Calculated properties

crystal, space group, case, method, remark, result
(0 1 0)-oriented Cd3STe2 surface, "Imm2, No. 44", 13.3 Å thick, mTASK, -, calculated electronic band gap 2.49 eV
SrRh2Zn, -, "(11-20) film, about 11 Å thick (on the ordered crystal's own axes), with Co for the outermost Rh", PBEsol, -, average nearest-neighbor distance 2.511 angstrom; vertical distance between the top and bottom atoms 8.737 angstrom; separation between a replacement atom and the closest atom in the rest of the thin film 2.373 angstrom
Pd5AuIn6, P2/m, -, HSE06, -, D(E) averaged from about 0.4 eV below to about 0.4 eV above EF 0.235 states/eV per atom
Zr4Hf3CN6, "P1, No. 1", -, TPSS, -, D(E) averaged from about 0.4 eV below to about 0.4 eV above EF 0.294 states/eV per atom
Pt4Zn3Ga, I4/mmm, -, BEEF-vdW, doubtful: it includes the strain energy of another functional's geometry, formation enthalpy -0.54 eV/atom
RhNi3, I4/mmm, "(100) surface, 3.5 Å film", PBEsol+SOC, -, magnetic moment per atom 0.82 μB/atom
SnPb3SeTe3, "P4mm, No. 99", "substitutional sulfur on the tellurium site (next to 6 Pb), substituted fraction x = 1/12", HISS, -, calculated largest Eg near the Fermi energy 0.375 eV; calculated energy gap between occupied and unoccupied states 0.375 eV
Al3NiPt, "P3m1, No. 156", "substitutional iridium on the platinum site, substituted fraction x = 1/6", TPSS, -, D(E) averaged from about 0.4 eV below to about 0.4 eV above EF 0.252 states/eV per atom
(1 0 0)-oriented TiYGe surface, "I4/mmm, No. 139", 4.0 Å thick, r²SCAN+rVV10, doubtful: it includes the strain energy of another functional's geometry, surface energy 1.70 J m⁻²
(1 0 0)-oriented Zn2Ca2Sr surface, "Cmmm, No. 65", 6.6 Å thick, HSE06, doubtful: it includes the strain energy of another functional's geometry, surface energy 0.60 J m⁻²
Ti3GeN, "Cmcm, No. 63", -, r²SCAN+D3(BJ), -, D(E) averaged from about 0.4 eV below to about 0.4 eV above EF 0.507 states/eV per atom
zincblende LiCl, -, "substitutional lead on the lithium site, substituted fraction x = 1/27", PBEsol, -, total spin moment per cell 1 μB; largest on-site spin moment 0.291 μB